A F substitutional on O next to the H interstitial (F_O–Hᵢ) in θ-Al₂O₃ [C2/m, #12] (charge -1, spin 1/2, on the O site with 3 Al at a mean 1.83 Å, about C1 symmetry, nucleus: O with 3 Al at 1.76 to 1.79 Å, 1.76 Å from the atom with the most spin) was studied in DD-PBE0 on HSE06 geometries (remark: this charge is never the stable one), where its isotropic ¹⁷O hyperfine constant A_iso equals -143 MHz, its A_dip(¹⁷O) (A∥ = A_iso + 2A_dip) equals -10.9 MHz, its CQ(¹⁷O) equals 2.86 MHz and its atomic spin population (Voronoi partitioning) equals 0.081 electrons.
A Ti atom (bonded to 4 Cl, and to O of the surface) of intact adsorbed TiCl4 on bare (001) surface of monoclinic HfO₂ (coverage = 0.95/nm2) was studied in r²SCAN ΔSCF on r²SCAN+rVV10 geometries (remark: its lab check passed, but had no case like this; the surface is metastable, as it has a lower form; its calibration, in a metal, may not carry over; at best metastable, as a reacted form is lower; less sure, as electrons probably drifted into a level that the hole pulls down; less sure for a transition metal in a compound), where its EB(Ti 2p3/2) (adsorbate-free surface E_vac = 0, calibrated to one experimental line) equals 463.48 eV.
Within r²SCAN+rVV10, antipolar Pbca-ZrO₂ with 12.5% of the host cations replaced by aluminum and 3.12% of the oxygen sites left vacant to compensate (0% biaxial strain relative to the polar phase's (001) plane, lowest-energy orientation for this phase, one Zr₂₈Al₄O₆₂ SQS cell) (remark: not checked against measurements) is found to have a shortest lattice parameter of the pseudocubic cell of 5.005 Å, an intermediate pseudocubic lattice parameter of 5.027 Å and a length of the longest pseudocubic cell edge of 5.243 Å.
The reaction O-Si(OH)(OEt)2* + H2O → O-Si(OH)2(OEt)* + EtOH (co-reactant's ligand exchange; following O-H* + Si(OEt)4 → O-Si(OEt)3* + EtOH and then O-Si(OEt)3* + H2O → O-Si(OH)(OEt)2* + EtOH; the grafted Si is bonded to one O of the surface) on α-cristobalite SiO2(101) with 4.9 single silanols per nm² (1.63 nm² cell) was studied in HSE06-D3(BJ)//r²SCAN+rVV10 with a ωB97M-V cluster correction (remark: r2SCAN+rVV10 missed its lab check on barriers; a higher saddle may lie on the way), where its activation energy Ea measured from the adsorbed state equals 1.41 eV, its energy of the transition state with respect to the infinitely separated reactants equals 0.66 eV and its E(TS) − E(adsorbed products) equals 1.32 eV.